With rev-vdW-DF2, we obtain for In2TeS (Ima2) (+2.4% biaxial strain in the (001) plane) a strain energy E$_{s}$ of 5.142 meV per atom and an average in-plane normal stress (+ tensile, − compressive) of 1.112 GPa.